Simulation summary

According to HSE06, Mn6N (space group P-31m) (+1.6% isotropic strain within the (0001) plane) has a DOS near EF (about ±0.2 eV) of 0.585 states/eV per atom, a strain energy per atom of 6.271 meV atom⁻¹ and a direction-averaged in-plane stress σip (positive for tension) of 6.678 GPa.

At the TM level, C4MoTa2W (space group Pmm2) (keeping the Ta2WMoN4 lattice) shows a DOS near EF (about ±0.2 eV) of 0.536 states/eV per atom.

At the r2SCAN level, SiP (space group I4mm) shows a DOS near EF (about ±0.2 eV) of 0.180 states/eV per atom, an average band velocity magnitude at EF of 15.49 10⁵ m/s, a direction-averaged Drude plasma frequency of 8.331 eV, an in-plane Drude plasma frequency of 9.939 eV, a c-axis Drude plasma frequency of 3.265 eV and a directionally averaged resistivity–mean free path product of 10.88 10⁻¹⁶ Ω m².

According to HSE06, CuSbZn (space group Cmcm) (keeping the CuZnBi lattice) has a DOS near EF (about ±0.2 eV) of 0.265 states/eV per atom.

At the PBEsol level, Hf3C2N (space group P-3m1) (+3.6% shear strain between [0001] and [1-100]) shows a DOS near EF (about ±0.2 eV) of 0.161 states/eV per atom, a strain energy per atom of 10.23 meV atom⁻¹ and a shear stress τ of 7.722 GPa.

According to PBEsol, BaO3W (space group Pm-3m) has a DOS near EF (about ±0.2 eV) of 0.325 states/eV per atom.

At the HISS+SOC level, LaPRu2Si (space group I4mm) shows a DOS near EF (about ±0.2 eV) of 0.320 states/eV per atom.

At the LDA level, Ge2MoSi2W (space group Cmmm) shows a DOS near EF (about ±0.2 eV) of 0.155 states/eV per atom.